Sr2RuSnO6 (space group C2/m, #12), -0.5% uniaxial strain along [100]; GGA-PBE; electronic density of states near the Fermi level (within about 0.2 eV) 0.478 states/eV per atom; spin polarization near the Fermi level -99.88 %; largest local spin magnetic moment μ_spin 1.449 μ_B
V2TaMoSi4 (space group Pmm2, #25); r²SCAN; electronic density of states near the Fermi level (within about 0.2 eV) 0.542 states/eV per atom
GePb3C6 (space group R3m, #160); LDA; electronic density of states near the Fermi level (within about 0.2 eV) 0.190 states/eV per atom
Ta2SiGe (space group Pmmm), at 1.5 GPa; rSCAN; electronic density of states near the Fermi level (within about 0.2 eV) 0.404 states/eV per atom; ⟨vF⟩ 8.190 10⁵ m/s